## alpha-Al2O3 (R-3c), interstitial nickel atom, charge +3, spin 1/2, about Ci symmetry, nucleus: Al with 6 O at 1.80 to 1.98 Å and 1 Ni at 2.28 Å, 2.28 Å from the atom with the most spin, mean of 2 alike
PBEsol on HSE06 geometries results
remark: the isotropic part lacks core polarization
isotropic component of the aluminum-27 hyperfine interaction: -4.37 MHz
²⁷Al anisotropic hyperfine constant b (A∥ = a + 2b): 0.97 MHz

## AlN, pair made of carbon on the nitrogen site and zirconium on the aluminum site, charge -1, spin 1/2, about Cs symmetry, nucleus: Al with 4 N at 1.86 to 1.91 Å, 3.01 Å from the atom with the most spin
HSE06 results
remark: the isotropic part lacks core polarization
isotropic component of the aluminum-27 hyperfine interaction: 27.9 MHz
²⁷Al anisotropic hyperfine constant b (A∥ = a + 2b): -0.41 MHz